Calculated properties

Ta2CrCu (Fm-3m)
functional: LAK
density of states within about 0.2 eV of the Fermi level: 0.775 states/eV per atom
mean Fermi velocity: 2.815 10⁵ m/s

BaMg4Ge2Si (P4/mmm)
functional: HSE03
density of states within about 0.2 eV of the Fermi level: 0.128 states/eV per atom

Ti8Hg (I4/mmm)
functional: BLYP
density of states within about 0.2 eV of the Fermi level: 1.403 states/eV per atom

HfZrCo4 (F-43m)
functional: DFT (PBEsol)
density of states within about 0.2 eV of the Fermi level: 1.281 states/eV per atom
shear modulus (Hill average): 103.6 GPa
Young's modulus (Hill average): 267.6 GPa
elastic constant C11: 326.7 GPa
elastic constant C12: 157.2 GPa
elastic constant C44: 118.5 GPa